Computed values

VS$_2$, two-dimensional crystal, +1.5% uniaxial strain in its plane, at right angles to a shortest lattice vector; SevenNet-0 (machine-learned potential) (remark: without LO-TO splitting); maximum zone-center phonon frequency (no LO-TO splitting): 344 1/cm
ordered SnS$_{0.6}$Te$_{0.4}$ [R-3m]; SevenNet-l3i5 (machine-learned potential) (remark: without LO-TO splitting); maximum zone-center phonon frequency (no LO-TO splitting): 209 1/cm